Simulation summary

* CaSeO3 in P2_1/c, monoclinic, P_O (site 2 of 3), substitution level 1/24: HSE06 energy of substitution 5.42 eV
* Sc10Ge3Te3 in P31m, trigonal, Al_Ge, substitution level 1/9: r²SCAN+SOC (remark: doubtful: it includes the strain energy of another functional's geometry) energy of substitution 1.13 eV
* Cu9Zn2Ge in P4/mmm, Al substituting for Zn, 1 in 8: r2SCAN energy of substitution -0.50 eV
* Hf2TiTe6 in P-3m1, I substituting for Te (site 1 of 3), 1 in 24: r2SCAN (remark: doubtful: it includes the strain energy of another functional's geometry) energy of substitution -0.09 eV